DFT results

crystal  space group  case  theory  result
YGaSc2In2N6  C2  2 GPa  DFT-PBE  cell length a 5.591 Å; b 9.916 Å; length of lattice vector c 5.579 Å; volumetric mass density 6.337 g/cm^3; average nearest-neighbor distance ⟨d_NN⟩ 2.193 Å; average In-site bond length (6 nearest neighbors) 2.337 Å
Ti2HfMoC4  P2/m  uniaxial strain ε = +2.4% along [001]  DFT-PBE  cell length a 5.381 Å; b 3.109 Å; length of lattice vector c 5.546 Å; volumetric mass density 7.949 g/cm^3; average nearest-neighbor distance ⟨d_NN⟩ 2.197 Å; shortest Mo–neighbor distance in the first coordination shell 2.210 Å